crystal; system; functional; remark; result
unsupported (112) nanosheet comprising 8 cationic layers of t-HfO2 (P42/nmc); indexed on a 3.6 × 3.6 × 5.2 Å cell, with 1 H2O taken up on each face per 36 Å² cell; one-shot HSE06 on r²SCAN+rVV10 orbitals and geometries; "not checked against measurements; it may have no barrier to the lower form; only metastable"; relative energy (references: bulk monoclinic P21/c and free H2O, 0 K) 315.1 meV per cation
slab model of the orthorhombic Pbcn ZrO2 (101) surface (free-standing, 8 cation layers); indexed on a 5.0 × 5.6 × 5.2 Å cell, with 3 H2O taken up on each face per 41 Å² cell; LDA on r²SCAN+rVV10 geometries; "not checked against measurements; the Pbcn crystal isn't quite a minimum"; relative energy (references: bulk monoclinic P21/c and free H2O, 0 K) 43.4 meV per cation
slab model of the orthorhombic Pbcn Hf0.5Zr0.5O2 (100) surface (free-standing, 6 cation layers); indexed on a 4.9 × 5.7 × 5.2 Å cell, Hf and Zr in alternate planes, with 2 H2O taken up on each face per 30 Å² cell; HSE06 on r²SCAN+rVV10 geometries; not checked against measurements; "relative energy (references: bulk monoclinic P21/c and free H2O, 0 K) 85.0 meV per cation; ΔE_bulk of the parent phase relative to the m-phase (P21/c) 84.1 meV per cation"